DFT results

With ωB97X-D3(BJ), we obtain for gaseous PtBr4⁻ (doublet, anion of: platinum tetrabromide) a q<sub>Hirshfeld</sub>(Pt) of 0.26 e, a lowest Br Hirshfeld atomic charge of -0.38 e, a maximum Hirshfeld atomic charge q<sub>max</sub>(Br) of -0.25 e, a Hirshfeld spin density on Pt of 0.62, a minimum Br atomic spin population (Hirshfeld) of 0.00 and a highest Br Hirshfeld spin population of 0.20. With ωB97X-D3(BJ), we obtain for gaseous Pt(CO)2⁺ (doublet, cation of: dicarbonylplatinum) a q<sub>Hirshfeld</sub>(Pt) of 0.52 e, a Hirshfeld partial charge on each coordinated CO of 0.24 e, a Hirshfeld spin density on Pt of 0.93 and a Hirshfeld spin population per carbonyl ligand of 0.04. With ωB97X-D3(BJ), we obtain for gaseous PtMe(cod)⁺ (singlet, cation of: (1,5-cyclooctadiene)(methyl)platinum) a q<sub>Hirshfeld</sub>(Pt) of 0.54 e, a methyl ligand Hirshfeld charge q(Me) of -0.04 e and a Hirshfeld charge on the 1,5-cyclooctadiene ligand of 0.50 e. Calculations on gaseous Pt(PMe3)⁺ (doublet, cation of: (trimethylphosphine)platinum) with ωB97X-D3(BJ) yield a q<sub>Hirshfeld</sub>(Pt) of 0.37 e, a Hirshfeld charge on the trimethylphosphine ligand of 0.63 e, a Hirshfeld spin density on Pt of 0.89 and a Hirshfeld spin population on the PMe3 ligand of 0.11. Calculations on gaseous PtF5⁻ (singlet, anion of: platinum pentafluoride) with ωB97X-D3(BJ) yield a q<sub>Hirshfeld</sub>(Pt) of 0.73 e, a lowest F Hirshfeld atomic charge of -0.38 e and a maximum Hirshfeld atomic charge q<sub>max</sub>(F) of -0.23 e. Calculations on gaseous Pt(CO)2(PF3) (name: dicarbonyl(trifluorophosphine)platinum) with ωB97X-D3(BJ) yield a q<sub>Hirshfeld</sub>(Pt) of 0.08 e, a Hirshfeld partial charge on each coordinated CO of -0.04 e and a Hirshfeld (stockholder) charge on the trifluorophosphane ligand of 0.00 e.